Computed values

When Ga1 Gd1 O6 W1 in P-1, triclinic is calculated with r²SCAN, the total magnetic moment per atom is 0.00 μB per atom. We ran r²SCAN+U+rVV10 on molybdenum(III) oxide (Mo2O3) in R-3c, rhombohedral and found that its total magnetic moment per atom is 0.00 μB per atom. When Li1 Ni2 O6 Te1 in R3, rhombohedral is calculated with r²SCAN, the total magnetic moment per atom is 0.00 μB per atom. We ran r²SCAN+U on strontium chromite (SrCrO3) in Pm-3m, cubic and found that its total magnetic moment per atom is 0.00 μB per atom. When palladium(II) chloride (PdCl2) in Immm, orthorhombic is calculated with GGA-PBE, the total magnetic moment per atom is 0.00 μB per atom. We ran r²SCAN on B1 Co1 Cr1 in Pnma, orthorhombic and found that its total magnetic moment per atom is 0.00 μB per atom. We ran r²SCAN on KSmS2 in R-3m (remark: 4f moments left out) and found that its total magnetic moment per atom is 0.00 μB per atom. We ran HSE on K2CuTaSe4 in P-42m and found that its total magnetic moment per atom is 0.00 μB per atom. When Li3Mg2Ga in P63/mmc is calculated with GGA-PBE, the total magnetic moment per atom is 0.00 μB per atom. We ran r²SCAN on Be1 Ir1 Nb1 in Pnma, orthorhombic and found that its total magnetic moment per atom is 0.00 μB per atom. When Be3 Ge1 Mn2 in P63/mmc, hexagonal is calculated with r²SCAN, the total magnetic moment per atom is 0.00 μB per atom. We ran r²SCAN on Cr2 O6 Re1 in P-31m, trigonal and found that its total magnetic moment per atom is 0.11 μB per atom.